Simulation summary

Cd6S5Se (P3m1) by PET-MAD-S 1.6+D3(BJ) (machine-learned potential) → energy of formation -0.83 eV per atom
lead tin arsenide (PbSnAs2) (R3m) by LDA → lowest optical phonon at the zone centre (negative if imaginary) 33.66 cm⁻¹
InGaAsBi (R3m) by r2SCAN+SOC → shear modulus (Hill average) 23.85 GPa, Young's modulus (Hill average) 61.17 GPa, elastic constant C11 83.42 GPa, elastic constant C12 30.91 GPa, elastic constant C13 26.60 GPa, elastic constant C33 86.93 GPa
hafnium titanium carbide (Hf2TiC3) (I4/mmm) by PBEsol → volume 11.6 Å³ per atom